First-principles data

12% WSe2-alloyed WS2:Nb (N_Nb = 10^20.6 cm⁻³, T_growth = 1000 °C, anion share = 0.75) by VASP (PBEsol with hybrid band edges) -> log10 of the hole concentration in cm⁻³ 20.60, acceptor ionization energy E_A 0.181 eV, μ − μ_sat 0.107 eV
400 °C-annealed InAs with a GaAs content of 47% and zinc doping of 10^16.1 cm⁻³ (growth conditions: 900 °C, anion share 0.2, 10^−1 bar hydrogen) by our DFT code (r2SCAN) -> log10 of the hole concentration in cm⁻³ 16.29, acceptor ionization energy E_A 0.0188 eV, base-10 logarithm of the equilibrium solubility in cm⁻³ 20.29, μ − μ_sat -1.33 eV
375 °C-annealed GaP with a GaAs content of 20% and beryllium doping of 10^16.4 cm⁻³ (growth conditions: 725 °C, anion share 0, 10^−1.5 bar hydrogen) by VASP (PBEsol with hybrid band edges) -> log10 of the hole concentration in cm⁻³ 16.39, μ − μ_sat -0.853 eV
aluminum-doped 4H-SiC with a doping concentration of 10^20.25 cm⁻³, grown at 2100 °C, an anion share of 1 and a hydrogen pressure of 10^−1 bar by our DFT code (r2SCAN) (remark: hydrogen from H2 or its compound with the anion, whichever gives it the lower chemical potential) -> log10 of the hole concentration in cm⁻³ 19.90, acceptor ionization energy E_A 0.160 eV, μ − μ_sat -0.324 eV
Ga-doped Si (10^19.5 cm⁻³) grown at 1100 °C by our DFT code (r2SCAN) -> log10 of the hole concentration in cm⁻³ 19.50, base-10 logarithm of the equilibrium solubility in cm⁻³ 20.39, μ − μ_sat -0.399 eV
GaAs, doped with 10^17 cm⁻³ Zn, grown at 875 °C with anion share 0.5 by our DFT code (r2SCAN) -> log10 of the hole concentration in cm⁻³ 16.98, log₁₀ of the concentration of compensating charges in cm⁻³ 12.35, base-10 logarithm of the equilibrium solubility in cm⁻³ 20.65, μ − μ_sat -1.50 eV
SnS doped to 10^20.1 cm⁻³ with sodium and grown at 420 °C with the anion chemical potential a fraction 1 of the way from the anion-poor to the anion-rich limit by VASP (PBEsol with hybrid band edges) -> log10 of the hole concentration in cm⁻³ 20.10, log₁₀ of the concentration of compensating charges in cm⁻³ 15.1, base-10 logarithm of the equilibrium solubility in cm⁻³ 20.05, μ − μ_sat 0.0175 eV
GaP, doped with 10^17.25 cm⁻³ Be, grown at 750 °C with anion share 0.2 by VASP (PBEsol) -> log10 of the hole concentration in cm⁻³ 17.22, acceptor ionization energy E_A 0.0392 eV, μ − μ_sat -1.05 eV